DFT results

According to PBEsol, a (110) slab of Ta4MoCr in P4/mmm (6.7 Å film) has a surface energy γ of 2.88 J/m2.

At the r2SCAN level, a (101) slab of Hf2TaGe2 in P4/mbm (9.8 Å film) shows a surface energy γ of 2.37 J/m2.

According to CHGNet 0.3.0 (machine-learned potential), the (110) surface of CoPt8 in I4/mmm (17.5 Å film) has a surface energy γ of 1.20 J/m2.

According to PBEsol, a (010) slab of Au6Ag5Sn in C2/m (4.4 Å film) has a surface energy γ of 1.17 J/m2.

At the PET-OMat-S (machine-learned potential) level, a (010) slab of Co5PdNi6 in Cmmm (10.4 Å film) shows a surface energy γ of 2.58 J/m2.

According to HSE06, the (10-10) surface of Mo2C in P-31m (9.0 Å film) (remark: doubtful: it includes the strain energy of another functional's geometry) has a surface energy γ of 3.35 J/m2.

At the MS1 level, a (100) slab of Sc4CNO2 in I4/mmm (9.0 Å film) (remark: doubtful: it includes the strain energy of another functional's geometry) shows a surface energy γ of 1.11 J/m2.

According to SevenNet-0 (machine-learned potential), a (010) slab of Cd5ZnO6 in C2/m (4.9 Å film) has a surface energy γ of 1.09 J/m2.

At the HSE06 level, the (010) surface of Pd6Cu5Ge in Cmmm (12.6 Å film) (remark: doubtful: it includes the strain energy of another functional's geometry) shows a surface energy γ of 1.38 J/m2.

At the r2SCAN level, the (11-20) surface of HfZr2TiN4 in P3m1 (6.2 Å film) shows a surface energy γ of 2.49 J/m2.

At the LDA level, a (001) slab of Ti2RhS4 in C2/m (10.4 Å film) (remark: doubtful: it includes the strain energy of another functional's geometry) shows a surface energy γ of 1.76 J/m2.

At the PET-MAD-S 1.6 (machine-learned potential) level, a (001) slab of Ti2Te in I4/mmm (13.1 Å film) shows a surface energy γ of 2.35 J/m2.

According to PET-OMAD-S+D3(BJ) (machine-learned potential), a (010) slab of BeZn2S3 in Imm2 (21.9 Å film) has a surface energy γ of 0.86 J/m2.

At the r2SCAN level, a (110) slab of HfZr2C3 in I4/mmm (9.3 Å film) shows a surface energy γ of 1.78 J/m2.

According to r2SCAN, a (010) slab of MgV2Se4 in C2/m (8.5 Å film) (remark: doubtful: it includes the strain energy of another functional's geometry) has a surface energy γ of 0.63 J/m2.

At the mBEEF level, a (101) slab of tetragonal calcium dichloride (13.9 Å film) (remark: doubtful: it includes the strain energy of another functional's geometry) shows a surface energy γ of 0.36 J/m2.

According to EAM (force field), the (100) surface of TiPd2Au4 in C2/m (4.5 Å film) has a surface energy γ of 1.31 J/m2.

According to r2SCAN, the (100) surface of Ca3Zn in Pnma (7.9 Å film) has a surface energy γ of 0.56 J/m2.

According to r2SCAN, the (11-20) surface of LiO in P-6m2 (9.3 Å film) has a surface energy γ of 1.05 J/m2.

According to r2SCAN, a (110) slab of Zr2NbIn in P4/mmm (7.5 Å film) has a surface energy γ of 1.69 J/m2.

According to PBEsol, a (10-10) slab of Mg3RhPt2 in P-3m1 (7.6 Å film) has a surface energy γ of 1.90 J/m2.

According to PBEsol, a (11-20) slab of Ti2NbMoC4 in R-3m (6.1 Å film) has a surface energy γ of 3.45 J/m2.

According to HISS, a (110) slab of AuSnSb2 in I-42d (4.5 Å film) (remark: doubtful: it includes the strain energy of another functional's geometry) has a surface energy γ of 0.49 J/m2.

At the PBEsol level, a (11-20) slab of hexagonal gadolinium sesquioxide in P-3m1 (3.7 Å film) shows a surface energy γ of 1.16 J/m2.

According to HSE06, a (010) slab of SrSbS2I in P21/m (10.5 Å film) (remark: doubtful: it includes the strain energy of another functional's geometry) has a surface energy γ of 0.14 J/m2.

According to r2SCAN, the (110) surface of Ba2SrMg in P4/mmm (9.2 Å film) has a surface energy γ of 0.39 J/m2.

According to SG4, the (11-20) surface of BaCuTeO6 in P312 (7.7 Å film) (remark: doubtful: it includes the strain energy of another functional's geometry) has a surface energy γ of 0.85 J/m2.

At the r2SCAN level, the (110) surface of In2TeS in Pmn21 (9.4 Å film) shows a surface energy γ of 0.29 J/m2.

According to HISS, a (001) slab of ZrCuGe in Pnma (3.7 Å film) (remark: doubtful: it includes the strain energy of another functional's geometry) has a surface energy γ of 2.02 J/m2.

According to PBEsol, the (11-20) surface of Cd2HgSe2Te in P3m1 (4.4 Å film) has a surface energy γ of 0.22 J/m2.

At the r2SCAN level, the (11-20) surface of Zn3Al in R-3m (5.6 Å film) shows a surface energy γ of 0.85 J/m2.

At the r²SCAN+rVV10 level, the (100) surface of FeSeO4 in Pmn21 (11.9 Å film) (remark: not the ground state; doubtful: it includes the strain energy of another functional's geometry) shows a surface energy γ of 0.63 J/m2.